C3H8N2O (space group P21/c, monoclinic)
functional: HSE06
calculated energy band gap: 6.49 eV

Br5Cs2HfI (space group I4mm, tetragonal)
functional: HSE06
calculated energy band gap: 3.73 eV

Bi24V2O41 (space group P222)
functional: HSE06
calculated energy band gap: 2.80 eV

F11NaOs2 (space group I4/mcm, tetragonal)
functional: r2SCAN
calculated energy band gap: 1.91 eV

Br6HgNpRb2 (space group R3, rhombohedral)
functional: r2SCAN+U
calculated energy band gap: 1.40 eV

Mo3O4(PO4)3 (space group P-1)
functional: HSE06
calculated energy band gap: 1.11 eV

BBa2S6 (space group P21/c, monoclinic)
functional: HSE06
calculated energy band gap: 3.24 eV

EuFrPS4 (space group P21/m, monoclinic)
functional: HSE06
calculated energy band gap: 2.10 eV

Cl6Np2Rb (space group P-1, triclinic)
functional: HSE06
calculated energy band gap: 2.24 eV

cinnabar-type HgSe
functional: GW (G0W0 from r2SCAN)
calculated energy band gap: 1.49 eV
observed: HgSe (F-43m): band gap = 0.0 eV (zero-gap material)

CsKO5Rb2Sb2 (space group Cm, monoclinic)
functional: HSE06
calculated energy band gap: 3.91 eV

AlCrNiO4 (space group P4122, tetragonal)
functional: HSE06
calculated energy band gap: 4.95 eV

Hg3O(AsO4) (space group P21/c)
functional: HSE06
calculated energy band gap: 2.63 eV

Ca2CrO6W (space group P-1, triclinic)
functional: HSE06
calculated energy band gap: 0.96 eV

F12Mn3SrTl4 (space group Im-3m, cubic)
functional: HSE06
calculated energy band gap: 3.60 eV

Pd4Sn3Ge (space group Pm)
functional: HSE06
calculated energy band gap: 0.00 eV